According to DFT-HSE06, nitrogen substituting for oxygen in amorphous indium zinc oxide with In:Zn = 1:3 (at an O site originally bonded to Zn at 1.96 Å, Zn at 1.96 Å, Zn at 1.99 Å, In at 2.18 Å, Fermi level at the conduction band minimum, against ½N2 and ½O2) (remark: a learned potential made the glass; not checked against measurements, and a related check on crystals missed; a single hole may be bound too weakly; one site in one model; may include the glass's own relaxation) has a formation energy in charge state 0 of 4.83 eV.